Within GGA-PBEsol, Ti2TaMo3 [P4mm] is found to have a bulk elastic modulus of 194 GPa. Zr$_4$RhCu [Cmmm, orthorhombic] (in the unit cell of Ti$_4$RhCu) was studied in HSE03+SOC, where its calculated bandgap equals 0.00 eV. Within vdW-DF-C09, BaPdGe$_3$ [I4mm, tetragonal] is found to have a calculated bandgap of 0.00 eV. BaAgAsSe$_3$ [P2$_1$/m, monoclinic] (in the unit cell of BaAgSbSe$_3$) was studied in HSE06, where its calculated bandgap equals 0.21 eV. Within GGA-PBEsol, Mg$_2$GeO$_4$ [P$\bar{3}$m1, trigonal] is found to have a lowest ω$_{opt}$(Γ) (< 0 if imaginary) of 121.5 1/cm, an average electronic part of the relative permittivity of 3.212, a directionally averaged long-wavelength refractive index of 1.792 and an optical anisotropy Δn (n$_e$ − n$_o$) of 0.070. Experimentally, Mg2GeO4 (spinel, Fd-3m) has a refractive index of 1.768 (at 589 nm). Ta$_2$MoPd [Fm$\bar{3}$m, cubic] was studied in OFR2, where its ΔH$_f$ equals -0.11 eV atom⁻¹. Within LDA (VWN), Pb$_2$MgSnS$_4$ [P2/m, monoclinic] (in the unit cell of Pb$_2$MgSnSe$_4$) is found to have a calculated minimum direct band gap of 0.226 eV. Within HSE12s, orthorhombic Cu$_2$GeSe$_3$ [Imm2, orthorhombic] (remark: doubtful) is found to have a calculated bandgap of 0.31 eV. Experiment gives it a band gap of 0.78 eV (direct). In$_3$GaTe$_2$SeS [Cm, monoclinic] was studied in r2SCAN+D3(BJ), where its lowest ω$_{opt}$(Γ) (< 0 if imaginary) equals 39.11 1/cm. ZnSnAs2 [R3m] was studied in GGA-PBEsol, where its electronic density of states near the Fermi level (within about 0.2 eV) equals 0.071 states/eV per atom and its energy difference ΔE with respect to the I$\bar{4}$2d phase equals 33.08 meV/atom. AlSiCN [P3m1] (+3% biaxial strain in the (11-20) plane, other dimensions held) was studied in GGA-PBEsol, where its calculated bandgap equals 2.95 eV. Within HSE06, Re$_9$CN$_2$ [P$\bar{6}$2m, hexagonal] is found to have an electronic density of states near the Fermi level (within about 0.4 eV) of 0.359 states/eV per atom, a highest Γ-point phonon frequency of the simulation cell of 678.1 1/cm and a Re$_3$N–Re$_3$C mixing energy (P$\bar{6}$m2 endmembers as reference) of -4.550 meV/atom.